| crystal | space group | case | functional | E$_{strain}$ [meV per atom] | avg. in-plane stress (+ = tension) [GPa] |
|---|---|---|---|---|---|
| orthorhombic Ti$_{3}$ZrO$_{8}$ | C222, No. 21 | +1.5% (010) biaxial strain | GFN1-xTB (tight binding) | 2.982 | 2.926 |